According to r²SCAN, Hf4VO8 (space group Pmmn) has a net spin moment of 0.00 μB per atom. At the r²SCAN level, AuAlSi2 (space group P4/nmm) shows a theoretical density of 6.68 g cm⁻³, an energy relative to the most stable decomposition products of 285 meV atom⁻¹, a cohesive energy E<sub>c</sub> of 4.01 eV per atom and a density of states at the Fermi level of 0.27 per eV per atom. According to HSE, Li<sub>24</sub>Zr<sub>6</sub>O<sub>19</sub>(O<sub>2</sub>)<sub>5</sub> (space group P1, no. 1) has a calculated band gap E<sub>g</sub> of 4.05 eV. At the r²SCAN level, V<sub>2</sub>Si<sub>3</sub>C<sub>3</sub>H<sub>2</sub>S<sub>4</sub> (space group P3m1, no. 156) shows a theoretical density of 3.03 g cm⁻³, a cohesive energy E<sub>c</sub> of 5.03 eV per atom and a density of states at the Fermi level of 0.155 per eV per atom. According to r²SCAN, full-Heusler Ru<sub>2</sub>CrSi has a volume per atom of 12.7 Å³ per atom. At the r2SCAN+U level, Sr<sub>3</sub>NiO<sub>4</sub> (space group C2/m, no. 12) shows a formation energy from the elements of -2.54 eV per atom. According to r²SCAN, W4Tc (space group P42/mmc) has a volume per atom of 15.7 Å³ per atom. At the r²SCAN level, MgSnP2 (space group P21/c) shows a theoretical density of 3.11 g cm⁻³, an energy relative to the most stable decomposition products of 107 meV atom⁻¹ and a cohesive energy E<sub>c</sub> of 3.24 eV per atom. At the r2SCAN+rVV10 level, BeGe<sub>2</sub>P<sub>2</sub> (space group P2, no. 3) shows a theoretical density of 3.91 g cm⁻³, an energy relative to the most stable decomposition products of 35 meV atom⁻¹ and a cohesive energy E<sub>c</sub> of 4.06 eV per atom. At the r2SCAN+rVV10 level, Te<sub>2</sub>Se<sub>2</sub>O<sub>3</sub> (space group P-62c, no. 190) shows a calculated lowest direct bandgap of 0.80 eV. According to r2SCAN+U, NiVO<sub>2</sub> (space group R-3m, no. 166) has a calculated lowest direct bandgap of 1.29 eV. At the r²SCAN level, TaNbOs<sub>8</sub> (space group C2, no. 5) shows a shear modulus G of 186 GPa and a Young's modulus E of 476 GPa.